Simulation summary

Q: What does r²SCAN give for a freestanding (111) thin film (t = 1.73 nm) of AuAl2 in Fm-3m (15 atomic layers, both faces Al-terminated and cut 0.87 Å above the next Au layer)?
A: The relaxed interlayer spacing d_1,2 (layers numbered from the top) is 0.699 angstrom, the relaxed interlayer spacing d_2,3 (layers numbered from the top) is 0.848 angstrom and the relaxed interlayer spacing d_3,4 (layers numbered from the top) is 1.747 angstrom.

Task: estimate the r²SCAN result for a freestanding (100) thin film (t = 0.79 nm) of PtAl2 in Fm-3m (5 atomic layers, both faces Al-terminated).
Answer: relaxed interlayer spacing d_1,2 (layers numbered from the top) 1.316 angstrom, relaxed interlayer spacing d_2,3 (layers numbered from the top) 1.540 angstrom and relaxed interlayer spacing d_3,4 (layers numbered from the top) 1.540 angstrom